DFT results

| compound | symmetry | case | functional | DOS near EF (about ±0.4 eV) [states/eV per atom] |
|---|---|---|---|---|
| intermetallic Sc12TiAl3 | P4/mmm, no. 123 | - | HSE06 | 0.984 |
| HfRhSn | P-62c | neutral Sn vacancy, 36-atom cell | PBEsol | 0.452 |